Calculated properties

PBEsol ΔSCF on r²SCAN+rVV10 geometries predicts that a surface Hf atom (bonded to 6 O, and to O of the adsorbate; 1.1 Å below the adsorbate-free surface's top heavy atom) beside intact adsorbed SiMe3(OMe) on bare monoclinic HfO2(-111) (coverage 0.76 per nm²) (remark: its lab check passed, but had no case like this; its calibration, in a metal, may not carry over; less sure for a transition metal in a compound) has a Hf 4f7/2 binding energy (referenced to the vacuum level of the adsorbate-free surface, calibrated to one measured line) of 21.55 eV.